PBE0@PBE gives HfO4Si (I41/amd, #141) a theoretical band gap of 8.19 eV. As measured, HfO4Si (amorphous) has a band gap of 6.0 eV.